Computed values

Formula	Space group	System	Functional	Remark	Result
tetragonal Bi1 Ca2 N1 Sr1	P4/mmm, tetragonal	Li at the Sr position (LiSr), at the allowed chemical potentials that minimize its formation energy	r²SCAN+rVV10 with HSE06 band edges	-	formation energy at the VBM for charge state 0 1.22 eV; formation energy at the VBM for charge state -1 1.22 eV
cubic Cu7 La1 O12	Im3̄, cubic	(100)-oriented surface, terminated by half a layer of O, with 2 O and 4 Cu beneath	r²SCAN	-	workfunction 6.32 eV
monoclinic Nb2 Te6 Ti1	C2/m, monoclinic	-	r²SCAN+rVV10	-	computed monolayer energy gap 0.00 eV
In4As3P	P-43m	(110) surface, ending in In2As2 over In2AsP, from the bulk band edges	HSE	-	ionization potential 5.30 eV
monoclinic Gd1 N3 O9	P2₁/c, monoclinic	-	r²SCAN+rVV10	-	exfoliation energy normalised by in-plane area 15.0 meV Å⁻²; exfoliation energy E_exf 17 meV/atom; single-layer ionization energy (IE) 8.58 eV; monolayer electron affinity 4.71 eV
monoclinic Se5 Te1	C2, monoclinic	N at the Se position (NSe), on the 4c site with fractional coordinates (0.11, 0.61, 0.34)	HSE	-	(-/0) defect level above the top of the valence band 0.58 eV; (-/0) defect level below the bottom of the conduction band 0.80 eV
2H-tungsten disulfide	P6₃/mmc, hexagonal	Mo-vacancy pair (MoW–VS)	HSE	-	defect magnetic moment μ in the q = 0 state 0 μ_B; defect magnetic moment μ in the q = -1 state 1 μ_B
4H-silicon carbide	-	Ti at the Si position (TiSi)	HSE	shallow levels aren't counted	highest thermodynamically stable charge state 0 e; min. stable charge state -1 e
monoclinic Hf3 O8 Sr2	C2/m, monoclinic	missing Sr atom (VSr)	HSE	-	(2-/-) defect level above the top of the valence band 1.25 eV; (2-/-) defect level below the bottom of the conduction band 4.70 eV
fluorite calcium fluoride	-	vacancy-vacancy pair (VCa–VCa)	HSE	the host may rearrange around v_Ca–v_Ca(-1)	defect magnetic moment μ in the q = -1 state 1 μ_B
MgZrIrIn	F-43m	interstitial H, in the growth that favours it most	r²SCAN with HSE06 band edges	-	defect formation enthalpy with the Fermi energy at midgap 1.16 eV
monoclinic MoO₂(NO₃)₂ (molybdenyl nitrate)	P2₁/c, monoclinic	(001)-oriented surface, O-terminated, with N beneath	r²SCAN+rVV10	-	surface formation energy 0.12 J m-2
rhombohedral ordered Sn₀.₅Ge₀.₅Te	R3̄m, rhombohedral	(101̄1)-oriented surface, terminated by half a layer of Ge, with Te beneath, from the bulk band edges	HSE	-	electron affinity (EA) 3.87 eV
tetragonal Cu4 Se4 Ti1	I4̄2m, tetragonal	(001)-oriented surface, terminated by half a layer of Cu, with 2 Se beneath, from the bulk band edges	HSE	-	ionization potential 4.57 eV
triclinic Cu4 P3 Se4	P1̄, triclinic	(011)-oriented surface, Se-terminated, with Cu beneath	r²SCAN	-	mean in-plane tensile surface stress 0.1 N/m
monoclinic Ca4 N4 Si1	P2₁/c, monoclinic	missing Si atom (VSi)	r²SCAN with HSE06 band edges	-	(2-/-) defect level above the top of the valence band 2.13 eV; (2-/-) defect level below the bottom of the conduction band 0.34 eV